DFT results

formula	space group	case	method	remark	result
amorphous In-Zn oxide (In:Zn = 5:1)	-	O atom (bonded to 3 In and 1 Zn; 3.25 Å from the defect) at interstitial H (charge -1; as H on metal; nearest metals Zn at 1.7 Å, In at 2.2 Å, In at 2.4 Å, Zn at 3.1 Å and In at 3.1 Å)	HSE06 on r2SCAN geometries	such values missed their lab check; a learned potential made the glass; usually not the lowest form at this charge; includes a lasting rearrangement of the glass	¹⁷O quadrupolar coupling constant C_Q -1.23 MHz
the reaction Si3H8* → SiH3SiH2SiH2* + H* on Co/Si-terminated CoSi(100) precovered with 1.9 (Cp) per nm²	-	1.56 nm² cell	rev-vdW-DF2	this method missed its lab check on clean surfaces' barriers; the clean surface's cell may differ in width; the clean surface's value is doubtful	change in apparent activation energy relative to the clean surface, both measured from the gas phase 0.40 eV
c-indium oxide	-	Zn(In)-V(In) complex, on In bonded to 6 O at 2.18 Å on average and In bonded to 6 O at 2.19 Å on average, magnetization 0 μB per cell at charge -2 and 1 μB per cell at charge -3, not the lowest-energy form at charge -2	DD-r2SCAN	one charge is never the lowest (negative U); a lower electronic state was found; the pair isn't bound at some charges; one vibration describes it poorly; from an extrapolated curve; such barriers missed their lab check, and real ones can be far lower	Eb (Marcus), electron capture, q = -2 0.49 eV
B- and P-doped silica glass with B:P:Si = 3:2:14 (simulated as Si28B6P4O75)	-	reaction Si-O + CH3OH → Si-OCH3 + H-O of one molecule with one Si-O bond, for one representative 1.62 Å Si–O bond, attacked Si coordinated by 4 O, leaving O by 2 Si, Si–O–Si angle 143°	transition-state theory on r2SCAN+rVV10	not checked against measurements; the glass is a bond-switching model; no tunnelling or back reaction	common logarithm of the preexponential factor A in s⁻¹ (T = 900 °C, zero-point contribution included) 12.7
16-formula-unit rock-salt MgO supercell with 1 Ge_Mg and 1 V_Mg	-	stress-free I4/mmm cell, most stable atomic arrangement found	r2SCAN+rVV10	not checked against measurements	O contribution to the valence band maximum 0.97; O-projected weight of the conduction band edge 0.49; Ge-projected weight of the conduction band edge 0.29; Mg-projected weight of the conduction band edge 0.22
the gas-phase oxidative addition Rh(Me-amd)(CO) + PH3 → RhH(Me-amd)(PH2)(CO)	-	Me-amd: N,N'-dimethylacetamidinate	ωB97X-D3(BJ)	the bond is only partly broken in the product	entropy change of the reaction at 298 K and 1 bar -157.7 J/(mol K); vibrational zero-point term in ΔrH 6.5 kJ mol⁻¹
zinc-blende GaAs	F-43m	Mg on Ga's site next to a vacancy of As, in its lowest form at each charge	DD-r2SCAN	-	lowest principal value of the force dipole tensor at defect charge q = -1, Fermi level at the top of the valence band (positive when it dilates the crystal) -11.0 eV; intermediate principal value of the elastic dipole tensor (positive = expansive) for charge state -1, Fermi level at the VBM -10.4 eV; largest principal value of the elastic dipole tensor in charge state -1 with the Fermi level at the VBM (positive for lattice expansion) -1.7 eV
TiTaN2	I41/amd	Fe migration by the vacancy mechanism, an ordered alloy, on N's site, paired with a vacancy of N	r2SCAN	not checked against measurements; activation energies built on it missed their lab check	activation energy for migration in the [010] direction 2.34 eV; upper bound on the barrier to 3D long-range migration, Em 2.40 eV; maximum saddle-point energy of the dopant-moving jumps, with the lowest dopant–vacancy pair as zero 1.08 eV
c-boron arsenide	-	Sn(B) center, global-minimum configuration found for each charge state	HSE06	one charge would lose its carrier to a band; not checked against measurements	ε(+1/0) − Ev 1.85 eV; rate of change with pressure of ET − EV for the (+1/0) level -6 meV/GPa; ∂(E_CBM − ε(+1/0))/∂P -1 meV/GPa
TiO2(001) (anatase, hydroxylated, terminal OH at 4.7 nm⁻²)	-	surface Ti atom (bonded to 6 O; 1.4 Å below the adsorbate-free surface's top heavy atom; one of 2 alike) beside intact adsorbed butanal, surface coverage 0.78 nm⁻²	PBEsol ΔSCF on r2SCAN+rVV10 geometries	the real surface's full reconstruction is left out; its calibration, in a metal, may not carry over; at best metastable, as a reacted form is lower; a bond of the surface opens; less sure for a transition metal in a compound	Ti 2p3/2 binding energy (referenced to the vacuum level of the adsorbate-free surface, calibrated to one measured line) 463.14 eV
amorphous indium-zinc oxide (2:1 In:Zn)	-	Zn atom (bonded to 4 O; 3.73 Å from the defect) at an O vacancy holding one H (charge -1; as H on metal; the missing O was bonded to 3 In; nearest metals In at 1.8 Å, In at 2.0 Å, In at 3.0 Å, In at 3.5 Å and Zn at 3.5 Å)	r2SCAN	not checked against measurements; a learned potential made the glass; it may ionize in a larger cell; metals trap two of the electrons, and in HSE06 such forms are almost never as stable as charge +1; includes a lasting rearrangement of the glass; without the cell's charged background, about 0.2 eV higher per unit of positive charge; with the core hole its sign may differ	initial-state chemical shift of the Zn 1s binding energy from its mean in the defect-free film -0.04 eV; initial-state zinc 1s core-electron binding energy minus that of the same atom without the defect -0.35 eV
bare ruthenium (0001) substrate	-	band of the C-H stretch of CH bonded to two C and two Ru (one mode per cell) at the reacting site before the step C5H5* → C5H4* + H* (earlier: Cp is adsorbed alone), cell covering 1.0 square nanometres	rev-vdW-DF2	such values missed their lab check in r2SCAN+rVV10	harmonic vibrational wavenumber ν̃ 3035 cm^-1